First-principles data

elementary step AlClI2* → AlI2* + Cl* on the Al/Cu-terminated θ-CuAl2(101) surface by RPBE//rev-vdW-DF2 → transition-state energy relative to the adsorbed reactant 0.18 eV, apparent activation energy relative to the gas-phase reactant -0.75 eV